First-principles data

Q: What does r2SCAN with spin–orbit coupling give for NH₄BH₄ (Pma2)?
A: The VB spin splitting is 0.00 meV and the magnitude of the conduction-band spin splitting is 0.00 meV.

Task: estimate the r2SCAN result for Sr2FeO3S (P4/nmm).
Answer: Sr 4d partial density of states at the Fermi level per eV per Sr atom 0.012, Fe 3d partial density of states at the Fermi level per eV per Fe atom 0.32, O 2p partial density of states at the Fermi level per eV per O atom 0.087 and S 3p partial density of states at the Fermi level per eV per S atom 0.16